DFT (r2SCAN) run on NbTiC2 (space group No. 141) finished: shear modulus of elasticity = 216 GPa, Young's modulus E = 519 GPa
r²SCAN+rVV10 run on AlAuO2 (space group No. 88) finished: shear modulus of elasticity = 29 GPa, Young's modulus E = 75 GPa
DFT (r2SCAN) run on CaCu2S2 (space group P-3m1) finished: shear modulus of elasticity = 37 GPa, Young's modulus E = 98 GPa
r²SCAN+rVV10 run on Ge3O4F4 (space group No. 6) finished: shear modulus of elasticity = 30 GPa, Young's modulus E = 74.7 GPa
DFT (PBE) run on Al3NiY3Ge2 (space group No. 189) finished: shear modulus of elasticity = 57 GPa, Young's modulus E = 141 GPa
DFT (r2SCAN) run on BiYLa (space group No. 139) finished: shear modulus of elasticity = 25 GPa, Young's modulus E = 64 GPa
DFT (PBE) run on Ta3HfHoC5 (space group No. 160) finished: shear modulus of elasticity = 193.5 GPa, Young's modulus E = 465 GPa
DFT (r2SCAN) run on Co2YB2C (space group No. 139) finished: shear modulus of elasticity = 86 GPa, Young's modulus E = 225 GPa